{"formula": "SnBrCl", "sg": "No. 62", "xc": "r2SCAN+rVV10, averaged at 300 K", "mean hole mass [mₑ]": 1.397}